Computed values

Crystal  Space group  Case  Method  Remark  Result
stibioclaudetite (SbAsO3)  -  interstitial H atom, in the growth that favours it most  r2SCAN+rVV10 with HSE06 band edges  -  defect formation energy with E_F halfway between the VBM and CBM 1.09 eV
Ba4IrAu  C2/c  -  r2SCAN+rVV10  -  layer height h from lowest to highest nucleus 6.73 angstrom; interlayer d-spacing of the bulk 8.94 angstrom; closest interlayer contact distance 4.42 angstrom
cadmium diarsenide  I4122  -  r2SCAN+rVV10  -  shortest As–As bond length 2.44 angstrom; shortest Cd–As bond length 2.70 angstrom
chalcopyrite magnesium germanium arsenide  -  hole trapped by its own lattice distortion  r2SCAN meta-GGA  no self-trapped carrier was found  trapping energy 0.00 eV
Na2PtSe2  Cmc21  native Pt interstitial  r2SCAN with HSE06 band edges  further charges may be stable  ZPL (e⁻ capture at q = +1) 1.25 eV; reorganization energy for electron capture by the q = +1 defect 0.19 eV; ⟨ħω⟩ (e⁻ capture, initial q = +1) 17 meV; lower-bound Huang-Rhys factor for capture of an electron by the defect with charge +1 11.2; classical energy barrier to non-radiative electron capture by the defect in charge state +1 1.44 eV; PL peak position for radiative electron capture by the +1 charge state 1.05 eV
Nd7S6Cl9(010) surface  P2/c  2 Cl termination above 2 Cl and 2 Cl  r2SCAN+rVV10  -  perpendicular relaxation of the outermost chlorine atoms away from the slab's central plane -0.08 angstrom
TiSnO4  Cm  substitutional Tm on the Sn site, site 2a at 0.68 0 0.15, in the growth that favours it most  r2SCAN with HSE06 band edges  -  E_f(q = +1, E_F = E_VBM) 1.80 eV; E_f(q = -1, E_F = E_VBM) 2.60 eV
BaNd2CoS5(101) surface  I4/mcm  half a plane of S termination above Nd, from the bulk band edges  r2SCAN meta-GGA  4f levels left out  electron affinity (EA) 4.54 eV
KBaFeO3(021) surface  Cmce  BaFeO2 termination above K, from the bulk band edges  r2SCAN+U  -  E_vac − E_VBM 3.66 eV
Sr3GaN3  P63/m  N on the Ga site, in the growth that favours it most  r2SCAN with HSE06 band edges  -  defect formation energy with E_F halfway between the VBM and CBM 2.06 eV
Ag(AsF6)F  Pnma  (011) surface, ending in F over F, from the bulk band edges  HSE06 hybrid DFT  -  electron affinity (EA) 8.08 eV
beta-Ga2O3  C2/m  Be on Ga's site next to Zr on Ga's site  r2SCAN meta-GGA  -  lowest calculated energy vs. the NN pair (charge 0, separation 4.47 Å) 0.36 eV
Sr2In3Bi3(001) surface  Pmmm  half a plane of InBi termination above In  r2SCAN+rVV10  -  perpendicular relaxation of the outermost indium atoms away from the slab's central plane -0.25 angstrom; perpendicular relaxation of the outermost bismuth atoms away from the slab's central plane 0.70 angstrom
AgGaP2Se6  P-31c  substitutional As on the Se site  r2SCAN+rVV10 with HSE06 band edges  -  no. of unpaired electrons for defect charge 0 1; no. of unpaired electrons for defect charge -1 0.00
Ge4Se3S  P-1  Se vacancy, site 2i at 0.3 0.3 0.35  DD-RSH-CAM  further charges may be stable  (2+/0) defect level above the top of the valence band 0.65 eV; (2+/0) defect level below the bottom of the conduction band 0.80 eV; (0/-) defect level above the top of the valence band 0.87 eV; (0/-) defect level below the bottom of the conduction band 0.58 eV; (-/2-) defect level above the top of the valence band 0.98 eV; (-/2-) defect level below the bottom of the conduction band 0.48 eV
Li2Y5In9  P4/nmm  neutral Y vacancy, site 2c at 0.25 0.25 0.67, Y-rich  r2SCAN meta-GGA  -  defect formation enthalpy ΔH_f 1.86 eV